Computed values

Si(001) surface with a 2×1 surface unit cell and Cl termination, reaction SiH4(g) + Cl* → H* + SiH3Cl(g) (exchange with a surface group; the two bonds swap partners) at a surface Ge atom next to Ge, 2.36 nm² cell; r²SCAN+rVV10 (remark: not checked against measurements; a higher saddle may lie on the way; other bonds change too; the saddle covers only a later part of the step); forward reaction barrier from the adsorbed state: 1.37 eV; TS energy vs. separated reactants: 1.24 eV; energy barrier of the reverse surface reaction, from adsorbed products: 1.39 eV